gaseous SnH2Ph (name: dihydrido(phenyl)tin) was studied in ωB97M-V//ωB97X-D3(BJ), where its Sn 5p share of the extra electron's orbital in the relaxed anion equals 61 %, its Sn 5s share of the extra electron's orbital in the relaxed anion equals 20 %, its H 1s share of the extra electron's orbital in the relaxed anion equals 10 %, its C 2p share of the extra electron's orbital in the relaxed anion equals 7 % and its root-mean-square radius of the extra electron's orbital in the relaxed anion equals 2.0 Å. An inhibitor layer of butyltrihydroxysilane (bound by Si(nBu)(OH)3 → SiC4H11O3* + H*, opening a bond of the surface) on methylated a-SiO2 slab modeling SiOCH, bearing 2.8 Si-CH3 groups and 1.4 OH groups per nm² (1.45 nm² cell) was studied in HSE06-D3(BJ)//r2SCAN+rVV10 (remark: r2SCAN+rVV10 missed its lab check on layers' densities and losses; one patch of a glass that a learned potential made; the slab may have a lower form), where its saturation coverage (until sites run out or further molecules gain over 0.5 eV less than the first) equals 2.8 molecules per nm². initially bare AlN(10-10), after adsorbing 19.4 F per nm² (0.93 nm² cell) was studied in r2SCAN+rVV10 (remark: a rebuilt layer, which a real surface needn't reach; from a provisional projection), where its mean ICOHP of the intact back bonds to N before the modification (surface Al bonded to 1 F of the added atoms) equals -5.84 eV and its mean ICOHP of the intact back bonds to N after the modification (surface Al bonded to 1 F of the added atoms) equals -5.76 eV. Within detailed balance with unit sticking on r2SCAN+rVV10//rev-vdW-DF2, CH3I/CoAl(110) with mixed Al/Co termination (remark: the same calculation in rev-vdW-DF2 missed its lab check on binding energies; the slab's lower magnetic state isn't used) is found to have a log10 of the desorption rate constant in s⁻¹ (200 °C) of 2.8, a log10 of the desorption rate constant in s⁻¹ (300 °C) of 4.9 and a log10 of the desorption rate constant in s⁻¹ (400 °C) of 6.4.